DFT results

With r²SCAN, we obtain for N<sub>2</sub>SSc<sub>4</sub>Sn (space group P-6m2, #187) an optical absorption per unit volume of a small spherical particle in water between 400 and 700 nm of 21 μm²/μm³ and an optical absorption per unit volume of a small spherical particle in water between 700 and 1350 nm of 5.3 μm²/μm³.
With r²SCAN, we obtain for B<sub>4</sub>Ni<sub>5</sub>Sc<sub>2</sub> (space group C2, #5) an optical absorption per unit volume of a small spherical particle in water between 400 and 700 nm of 18 μm²/μm³ and an optical absorption per unit volume of a small spherical particle in water between 700 and 1350 nm of 5.7 μm²/μm³.
With r²SCAN, we obtain for AgBiPt<sub>4</sub> (space group F-43m, #216) an optical absorption per unit volume of a small spherical particle in water between 400 and 700 nm of 13 μm²/μm³ and an optical absorption per unit volume of a small spherical particle in water between 700 and 1350 nm of 3.8 μm²/μm³.
With r²SCAN, we obtain for AlGa<sub>2</sub>Zr (space group I-4m2, #119) an optical absorption per unit volume of a small spherical particle in water between 400 and 700 nm of 7.2 μm²/μm³ and an optical absorption per unit volume of a small spherical particle in water between 700 and 1350 nm of 5.7 μm²/μm³.
Calculations on GaRh<sub>6</sub>Ti (space group P4/mmm, #123) with r²SCAN yield an optical absorption per unit volume of a small spherical particle in water between 400 and 700 nm of 8.3 μm²/μm³ and an optical absorption per unit volume of a small spherical particle in water between 700 and 1350 nm of 2.6 μm²/μm³.
With r²SCAN, we obtain for CaOs<sub>2</sub>P<sub>2</sub> (space group I4/mmm, #139) an optical absorption per unit volume of a small spherical particle in water between 400 and 700 nm of 13 μm²/μm³ and an optical absorption per unit volume of a small spherical particle in water between 700 and 1350 nm of 8.2 μm²/μm³.
Calculations on Ga<sub>8</sub>Rh<sub>3</sub>Tb<sub>3</sub> (space group Immm, #71) with r²SCAN yield an optical absorption per unit volume of a small spherical particle in water between 400 and 700 nm of 13 μm²/μm³ and an optical absorption per unit volume of a small spherical particle in water between 700 and 1350 nm of 5.5 μm²/μm³.
Calculations on NiAlAs (space group F-43m) with r²SCAN yield an optical absorption per unit volume of a small spherical particle in water between 400 and 700 nm of 8.2 μm²/μm³ and an optical absorption per unit volume of a small spherical particle in water between 700 and 1350 nm of 3.9 μm²/μm³.
Calculations on Ag<sub>2</sub>GeHgS<sub>2</sub>Te<sub>2</sub> (space group Fmm2, #42) with r2SCAN+rVV10 yield an optical absorption per unit volume of a small spherical particle in water between 400 and 700 nm of 9.1 μm²/μm³ and an optical absorption per unit volume of a small spherical particle in water between 700 and 1350 nm of 2.6 μm²/μm³.
With r²SCAN, we obtain for Ag<sub>4</sub>AuF (space group P4/mmm, #123) an optical absorption per unit volume of a small spherical particle in water between 400 and 700 nm of 41 μm²/μm³ and an optical absorption per unit volume of a small spherical particle in water between 700 and 1350 nm of 2.4 μm²/μm³.
With r²SCAN, we obtain for Ir<sub>3</sub>Mg<sub>2</sub>PtSn<sub>4</sub> (space group P-4m2, #115) an optical absorption per unit volume of a small spherical particle in water between 400 and 700 nm of 18 μm²/μm³ and an optical absorption per unit volume of a small spherical particle in water between 700 and 1350 nm of 6.0 μm²/μm³.
Calculations on ScPt2In7 (space group I4/mmm) with r²SCAN yield an optical absorption per unit volume of a small spherical particle in water between 400 and 700 nm of 14 μm²/μm³ and an optical absorption per unit volume of a small spherical particle in water between 700 and 1350 nm of 4.5 μm²/μm³.
Calculations on RhRu<sub>2</sub>Y<sub>3</sub> (space group P4/mmm, #123) with r²SCAN yield an optical absorption per unit volume of a small spherical particle in water between 400 and 700 nm of 20 μm²/μm³ and an optical absorption per unit volume of a small spherical particle in water between 700 and 1350 nm of 7.9 μm²/μm³.
Calculations on BaGe<sub>2</sub>Pt<sub>2</sub> (space group C2/m, #12) with r²SCAN yield an optical absorption per unit volume of a small spherical particle in water between 400 and 700 nm of 17 μm²/μm³ and an optical absorption per unit volume of a small spherical particle in water between 700 and 1350 nm of 5.5 μm²/μm³.
With r²SCAN, we obtain for InNi<sub>3</sub> (space group Pm-3m, #221) an optical absorption per unit volume of a small spherical particle in water between 400 and 700 nm of 22 μm²/μm³ and an optical absorption per unit volume of a small spherical particle in water between 700 and 1350 nm of 3.4 μm²/μm³.
Calculations on Ca<sub>3</sub>CrN<sub>3</sub> (space group P6<sub>3</sub>/m, #176) with r²SCAN yield an optical absorption per unit volume of a small spherical particle in water between 400 and 700 nm of 14 μm²/μm³ and an optical absorption per unit volume of a small spherical particle in water between 700 and 1350 nm of 5.2 μm²/μm³.
With r²SCAN, we obtain for In<sub>4</sub>MgPt<sub>2</sub> (space group R-3m, #166) an optical absorption per unit volume of a small spherical particle in water between 400 and 700 nm of 24 μm²/μm³ and an optical absorption per unit volume of a small spherical particle in water between 700 and 1350 nm of 2.8 μm²/μm³.
With r2SCAN+rVV10, we obtain for AuP<sub>2</sub>Sr<sub>2</sub> (space group C2/m, #12) an optical absorption per unit volume of a small spherical particle in water between 400 and 700 nm of 10 μm²/μm³ and an optical absorption per unit volume of a small spherical particle in water between 700 and 1350 nm of 2.7 μm²/μm³.
With r²SCAN, we obtain for ordered Zr<sub>0.5</sub>Ti<sub>0.5</sub>In (space group P4/mmm, #123) an optical absorption per unit volume of a small spherical particle in water between 400 and 700 nm of 14 μm²/μm³ and an optical absorption per unit volume of a small spherical particle in water between 700 and 1350 nm of 5.8 μm²/μm³.
With r²SCAN, we obtain for C<sub>2</sub>ScTe<sub>2</sub>Zr<sub>3</sub> (space group P3m1, #156) an optical absorption per unit volume of a small spherical particle in water between 400 and 700 nm of 16 μm²/μm³ and an optical absorption per unit volume of a small spherical particle in water between 700 and 1350 nm of 6.9 μm²/μm³.
Calculations on SrRh2IrGa4 (space group R-3m) with r²SCAN yield an optical absorption per unit volume of a small spherical particle in water between 400 and 700 nm of 19 μm²/μm³ and an optical absorption per unit volume of a small spherical particle in water between 700 and 1350 nm of 6.0 μm²/μm³.
Calculations on AgBa<sub>2</sub>Mg (space group Cmcm, #63) with r²SCAN yield an optical absorption per unit volume of a small spherical particle in water between 400 and 700 nm of 33 μm²/μm³ and an optical absorption per unit volume of a small spherical particle in water between 700 and 1350 nm of 7.0 μm²/μm³.
Calculations on BrP<sub>5</sub>Y<sub>6</sub> (space group C2/m, #12) with r²SCAN yield an optical absorption per unit volume of a small spherical particle in water between 400 and 700 nm of 8.6 μm²/μm³ and an optical absorption per unit volume of a small spherical particle in water between 700 and 1350 nm of 18 μm²/μm³.
Calculations on Ca2Ni3Zn2 (space group C2/m) with r²SCAN yield an optical absorption per unit volume of a small spherical particle in water between 400 and 700 nm of 18 μm²/μm³ and an optical absorption per unit volume of a small spherical particle in water between 700 and 1350 nm of 5.4 μm²/μm³.
Calculations on LaRh2Ir (space group R-3m) with r²SCAN yield an optical absorption per unit volume of a small spherical particle in water between 400 and 700 nm of 12 μm²/μm³ and an optical absorption per unit volume of a small spherical particle in water between 700 and 1350 nm of 3.2 μm²/μm³.
Calculations on Rh<sub>2</sub>Sb<sub>4</sub>Sr<sub>3</sub> (space group C2/m, #12) with r2SCAN+rVV10 yield an optical absorption per unit volume of a small spherical particle in water between 400 and 700 nm of 19 μm²/μm³ and an optical absorption per unit volume of a small spherical particle in water between 700 and 1350 nm of 5.7 μm²/μm³.
Calculations on Au<sub>2</sub>MgSn (space group Cmcm, #63) with r²SCAN yield an optical absorption per unit volume of a small spherical particle in water between 400 and 700 nm of 9.5 μm²/μm³ and an optical absorption per unit volume of a small spherical particle in water between 700 and 1350 nm of 1.7 μm²/μm³.
Calculations on CuLaPtSn<sub>2</sub> (space group I-4m2, #119) with r²SCAN yield an optical absorption per unit volume of a small spherical particle in water between 400 and 700 nm of 18 μm²/μm³ and an optical absorption per unit volume of a small spherical particle in water between 700 and 1350 nm of 8.3 μm²/μm³.
With r²SCAN, we obtain for BaPdS<sub>3</sub>Y (space group Cmcm, #63) an optical absorption per unit volume of a small spherical particle in water between 400 and 700 nm of 4.4 μm²/μm³ and an optical absorption per unit volume of a small spherical particle in water between 700 and 1350 nm of 9.3 μm²/μm³.
With r²SCAN, we obtain for YCdIn (space group P63mc) an optical absorption per unit volume of a small spherical particle in water between 400 and 700 nm of 14 μm²/μm³ and an optical absorption per unit volume of a small spherical particle in water between 700 and 1350 nm of 3.1 μm²/μm³.
Calculations on Mn<sub>5</sub>SiV<sub>4</sub> (space group P4/mmm, #123) with r²SCAN yield an optical absorption per unit volume of a small spherical particle in water between 400 and 700 nm of 10 μm²/μm³ and an optical absorption per unit volume of a small spherical particle in water between 700 and 1350 nm of 5.3 μm²/μm³.
With r²SCAN, we obtain for Cu<sub>2</sub>V (space group P6/mmm, #191) an optical absorption per unit volume of a small spherical particle in water between 400 and 700 nm of 12 μm²/μm³ and an optical absorption per unit volume of a small spherical particle in water between 700 and 1350 nm of 3.0 μm²/μm³.